First-principles data

rhombohedral Hf$_{2}$SnC (hafnium tin carbide) [R3m, #160] by DFT-r2SCAN -> lowest optical-branch frequency at the BZ center (negative for an imaginary mode) 80.34 cm-1
orthorhombic ordered Cs$_{2}$AuSb$_{0.5}$P$_{0.5}$ [Amm2, #38] by r2SCAN50 -> calculated energy band gap 3.5 eV
monoclinic La$_{6}$Sb$_{3}$Se$_{2}$S [C2/m, #12], -1.5% [010] uniaxial strain by DFT-HSE06 -> average volume per atom 31 A^3/atom
tetragonal Zr$_{2}$Ni$_{2}$AlSb [I$\bar{4}$2d, #122] by PET-OMat-S (machine-learned potential) -> arithmetic mean of the Voigt and Reuss shear moduli 72.15 GPa, isotropic Young's modulus in the Voigt–Reuss–Hill (VRH) scheme 180.9 GPa, elastic stiffness constant C$_{11}$ 240.1 GPa, elastic stiffness constant C$_{12}$ 65.60 GPa, elastic stiffness constant C$_{13}$ 63.35 GPa, elastic stiffness constant C$_{33}$ 235.0 GPa
monoclinic K$_{4}$H$_{2}$SeSI$_{2}$ [Pm, #6] by DFT-r2SCAN -> relative permittivity ε$_{r}$ (electronic contribution, averaged over directions) 2.775, n$_{∞}$ (orientational average) 1.666
orthorhombic La$_{2}$CdSi [Pmmm, #47] by DFT-r2SCAN (remark: doubtful) -> average Fermi velocity 2.931 10⁵ m/s
CsRb2CeCl6 [#146] by PBE0 -> net magnetization 0.1 μB per atom
tetragonal TaWGeSi$_{3}$ [P4mm, #99], +1.6% equibiaxial strain in (100) by DFT-HSE06 -> calculated energy band gap 0.0 eV
NbTaCo [Imma] by DFT-PBEsol -> Debye temperature from elastic wave velocities 338.1 K
tetragonal CaScTiPt$_{2}$ [I$\bar{4}$m2, #119] by r2SCAN+SOC -> formation enthalpy -1.0 eV atom⁻¹
monoclinic Ba$_{3}$Sr$_{3}$Se$_{2}$Te$_{4}$ [C2, #5] by PET-OMat-S (machine-learned potential) -> formation enthalpy -1.8 eV atom⁻¹
triclinic ordered BaSn$_{0.75}$Ge$_{0.25}$O$_{3}$ [P1, #1] by MACE-MPA-0 (machine-learned potential) (remark: doubtful: the cell and its end members may not have kept one structure) -> energy of mixing ΔE$_{mix}$ (reference states: BaGeO$_{3}$ and BaSnO$_{3}$, both in space group P212121) 9.135 meV atom⁻¹